{"compound": "amorphous Ga-Zn mixed oxide with a molar Ga-to-Zn ratio of 2:1", "system": "24 Zn atoms, defect-free, melt-quenched sample 2", "method": "r2SCAN", "remark": "not checked against measurements; a learned potential made the glass", "rms deviation of per-atom initial-state Zn 1s shifts from their mean [eV]": 0.33, "min. Zn 1s ΔE_B (initial state, vs. mean) [eV]": -0.53, "max. initial-state Zn 1s BE shift (vs. the mean of these Zn atoms) [eV]": 0.58}
{"compound": "low-density amorphous InGaZnO4 (4.75 g/cm³)", "system": "24 Zn atoms, defect-free, melt-quenched sample 4", "method": "r2SCAN", "remark": "not checked against measurements; a learned potential made the glass", "rms deviation of per-atom initial-state Zn 1s shifts from their mean [eV]": 0.39, "min. Zn 1s ΔE_B (initial state, vs. mean) [eV]": -0.61, "max. initial-state Zn 1s BE shift (vs. the mean of these Zn atoms) [eV]": 0.65}
{"compound": "amorphous In-Ga-Zn-O (In:Ga:Zn = 2:1:1)", "system": "18 Zn atoms, defect-free, melt-quenched sample 2", "method": "r2SCAN", "remark": "not checked against measurements; a learned potential made the glass", "rms deviation of per-atom initial-state Zn 1s shifts from their mean [eV]": 0.34, "min. Zn 1s ΔE_B (initial state, vs. mean) [eV]": -0.61, "max. initial-state Zn 1s BE shift (vs. the mean of these Zn atoms) [eV]": 0.85}
{"compound": "amorphous In-Ga-Zn-O (In:Ga:Zn = 4:2:3)", "system": "24 Zn atoms, defect-free, melt-quenched sample 4", "method": "r2SCAN", "remark": "not checked against measurements; a learned potential made the glass", "rms deviation of per-atom initial-state Zn 1s shifts from their mean [eV]": 0.25, "min. Zn 1s ΔE_B (initial state, vs. mean) [eV]": -0.62, "max. initial-state Zn 1s BE shift (vs. the mean of these Zn atoms) [eV]": 0.38}
{"compound": "amorphous In-Ga-Zn oxide (In:Ga:Zn = 1:3:2)", "system": "24 Zn atoms, defect-free, quenched sample 5", "method": "r2SCAN", "remark": "not checked against measurements; a learned potential made the glass", "rms deviation of per-atom initial-state Zn 1s shifts from their mean [eV]": 0.24, "min. Zn 1s ΔE_B (initial state, vs. mean) [eV]": -0.47, "max. initial-state Zn 1s BE shift (vs. the mean of these Zn atoms) [eV]": 0.37}
{"compound": "amorphous In-Ga-Zn-O (In:Ga:Zn = 3:1:2)", "system": "24 Zn atoms, defect-free, melt-quenched sample 6", "method": "r2SCAN", "remark": "not checked against measurements; a learned potential made the glass", "rms deviation of per-atom initial-state Zn 1s shifts from their mean [eV]": 0.26, "min. Zn 1s ΔE_B (initial state, vs. mean) [eV]": -0.42, "max. initial-state Zn 1s BE shift (vs. the mean of these Zn atoms) [eV]": 0.45}
{"compound": "amorphous In-Ga-Zn-O (In:Ga:Zn = 1:3:6)", "system": "42 Zn atoms, defect-free, melt-quenched sample 4", "method": "r2SCAN", "remark": "not checked against measurements; a learned potential made the glass", "rms deviation of per-atom initial-state Zn 1s shifts from their mean [eV]": 0.31, "min. Zn 1s ΔE_B (initial state, vs. mean) [eV]": -0.45, "max. initial-state Zn 1s BE shift (vs. the mean of these Zn atoms) [eV]": 0.70}
{"compound": "amorphous In-Ga-Zn-O (In:Ga:Zn = 5:1:6)", "system": "36 Zn atoms, defect-free, melt-quenched sample 4", "method": "r2SCAN", "remark": "not checked against measurements; a learned potential made the glass", "rms deviation of per-atom initial-state Zn 1s shifts from their mean [eV]": 0.19, "min. Zn 1s ΔE_B (initial state, vs. mean) [eV]": -0.32, "max. initial-state Zn 1s BE shift (vs. the mean of these Zn atoms) [eV]": 0.35}